Computed values

bare W(110) versus amorphous Si3N4 with 4.3 F and 4.3 NH per nm², initial uptake of tetrakis(dimethylamido)hafnium after the inhibitor aniline (100 Pa; a layer with a one-molecule gap in each cell wherever it stays), P_prec = 10 Pa by transition-state theory on optB88-vdW//r²SCAN+rVV10 (no better than guessing on published processes) (remark: r2SCAN+rVV10 missed its lab check on sticking probabilities; first steps on ideal surfaces, not a film's selectivity; one patch of a glass that a learned potential made; the limits are for a further step that takes 1 s or no time; the slab has a lower form; this approach missed its lab check on selectivity; uptake on W(110) may be too high) → lower limit of log10 of the uptake rate on W(110) over that on fluorinated Si3N4 (250 °C) 0.1, lower limit of log10 of the uptake rate on W(110) over that on fluorinated Si3N4 (350 °C) 1.1, upper limit of log10 of the uptake rate on W(110) over that on fluorinated Si3N4 (250 °C) 1.9, upper limit of log10 of the uptake rate on W(110) over that on fluorinated Si3N4 (350 °C) 3.2